First-principles data

migration of niobium in the plane of the coincidence interface between Rh(111) and the Ti-terminated (111) face of TiN (near-coincidence 16:13 cell, rotated through 13.9°, TiN layer under -0.4% and -0.4% in-plane strain) was studied in RPBE (remark: the same calculation in r2SCAN missed its lab check; an idealized interface; metastable, as the host can rebuild around the defect), where its ΔE_seg (reference: most stable solute site in bulk Rh, negative = segregation favored) equals 0.13 eV.
Cl diffusion along the Σ5 (001) twist grain boundary in fcc Rh was studied in GGA-PBEsol (remark: the same calculation in r2SCAN missed its lab check; may depend on the cell's width), where its ΔE_seg (reference: most stable solute site in bulk Rh, negative = segregation favored) equals -1.47 eV.